r²SCAN gives palladium(IV) fluoride (I4/mmm) a decomposition energy per F2 released of 1.76 eV per molecule and a first-stage gravimetric F2 release capacity of 10.4 %.

r²SCAN gives AgBaF6 (C2/m) a decomposition energy per F2 released of 0.79 eV per molecule and a first-stage gravimetric F2 release capacity of 5.3 %.

r²SCAN predicts that PdTiF8 (C2) has a decomposition energy per F2 released of 1.92 eV per molecule and a first-stage gravimetric F2 release capacity of 6.2 %.

a search for the first decomposition (r2SCAN+rVV10), in part estimated by learned potentials predicts that BaCrF6 (R-3m) has a decomposition energy per F2 released of 3.73 eV per molecule and a first-stage gravimetric F2 release capacity of 6.3 %.

r2SCAN+U gives K3CoF6 (P21/c) a decomposition energy per F2 released of 4.37 eV per molecule and a first-stage gravimetric F2 release capacity of 6.5 %.

r²SCAN gives CdNiF6 (R-3) a decomposition energy per F2 released of 1.79 eV per molecule and a first-stage gravimetric F2 release capacity of 6.7 %.

r²SCAN gives Pd(BF4)F3 (P2/c) a decomposition energy per F2 released of 1.92 eV per molecule and a first-stage gravimetric F2 release capacity of 7.6 %.

r²SCAN predicts that CsFeF6 (R-3) (species: F2, start: crystal) has a decomposition energy per F2 released of 2.21 eV per molecule and a first-stage gravimetric F2 release capacity of 6.3 %.

r2SCAN+U gives Mn2SnF12 (R-3) a decomposition energy per F2 released of 2.15 eV per molecule and a first-stage gravimetric F2 release capacity of 8.3 %.

r²SCAN predicts that BaSrPdF6 (Aea2) has a decomposition energy per F2 released of 4.34 eV per molecule and a first-stage gravimetric F2 release capacity of 4.3 %.

r²SCAN gives lithium hexafluoroaurate (R-3) a decomposition energy per F2 released of 1.59 eV per molecule and a first-stage gravimetric F2 release capacity of 12.0 %.

r²SCAN gives PbGeF8 (C2/m) a decomposition energy per F2 released of 1.46 eV per molecule and a first-stage gravimetric F2 release capacity of 8.8 %.